DFT results

Q: What does mBEEF give for rhombohedral Al2Ir3Zr2 (R-3m)?
A: The density of states within about 0.2 eV of the Fermi level is 0.245 states/eV per atom.

Task: estimate the vdW-DF2 result for TaWMo2N4 (P-3m1) (at 3 GPa).
Answer: density of states within about 0.2 eV of the Fermi level 0.340 states/eV per atom

Q: What does DFT (PBEsol) give for monoclinic AgF5Fr (C2/m) (-1% biaxial strain in the (010) plane)?
A: The density of states within about 0.2 eV of the Fermi level is 0.074 states/eV per atom, the energy relative to the unstrained cell is 0.417 meV/atom and the mean in-plane stress, positive in tension is -0.371 GPa.

Task: estimate the HISS result for Er3InC (Pm-3m) (on the lattice of Er3InO).
Answer: density of states within about 0.2 eV of the Fermi level 0.069 states/eV per atom, spin polarisation near the Fermi level 15.42 % and largest spin moment on one atom 2.989 μB

Q: What does r2SCAN+SOC give for orthorhombic GaMg2Si (Amm2) (-1.5% uniaxial strain along [100])?
A: The density of states within about 0.2 eV of the Fermi level is 0.165 states/eV per atom, the mean Fermi velocity is 9.958 10⁵ m/s, the energy relative to the unstrained cell is 1.739 meV/atom and the uniaxial stress, positive in tension is -1.989 GPa.

Q: What does r2SCAN+SOC give for monoclinic MoTa (C2/m)?
A: The density of states within about 0.2 eV of the Fermi level is 0.628 states/eV per atom.

Task: estimate the rSCAN result for cubic CuInZnZr (F-43m).
Answer: density of states within about 0.2 eV of the Fermi level 0.347 states/eV per atom and mean Fermi velocity 5.000 10⁵ m/s

Task: estimate the LDA+SOC result for hexagonal SeZr (P-6m2) (on the lattice of ZrTe).
Answer: density of states within about 0.2 eV of the Fermi level 0.176 states/eV per atom and mean Fermi velocity 2.329 10⁵ m/s

Task: estimate the rVV10 result for LiMn3S4F2 (P-3m1).
Answer: density of states within about 0.2 eV of the Fermi level 0.386 states/eV per atom, spin polarisation near the Fermi level 65.20 %, shear modulus (Hill average) 18.10 GPa, Young's modulus (Hill average) 48.09 GPa, elastic constant C11 107.8 GPa and elastic constant C12 61.96 GPa

Q: What does HSE06 hybrid DFT give for cubic AlCu4Ta (F-43m)?
A: The density of states within about 0.2 eV of the Fermi level is 0.721 states/eV per atom.

Q: What does MGGAC give for trigonal Al2Ga2N3P (P3m1) (+0.8% uniaxial strain along [1-100])?
A: The density of states within about 0.2 eV of the Fermi level is 0.034 states/eV per atom.

Task: estimate the optB88-vdW result for La2Ag2SiAl (P3m1).
Answer: density of states within about 0.2 eV of the Fermi level 0.634 states/eV per atom

Q: What does WC give for Y3InN (Pm-3m)?
A: The density of states within about 0.2 eV of the Fermi level is 0.380 states/eV per atom.

Q: What does optB88-vdW give for W6MoSn (Pm-3)?
A: The density of states within about 0.2 eV of the Fermi level is 0.640 states/eV per atom.

Q: What does HSE06 hybrid DFT give for tetragonal CoPtTaZn (I-4m2)?
A: The density of states within about 0.2 eV of the Fermi level is 0.070 states/eV per atom, the shear modulus (Hill average) is 97.55 GPa, the Young's modulus (Hill average) is 256.4 GPa, the elastic constant C11 is 285.4 GPa, the elastic constant C12 is 198.0 GPa and the elastic constant C13 is 183.4 GPa.

Task: estimate the HSE06 hybrid DFT result for TaRh2Zn (Fm-3m).
Answer: density of states within about 0.2 eV of the Fermi level 0.522 states/eV per atom and mean Fermi velocity 4.066 10⁵ m/s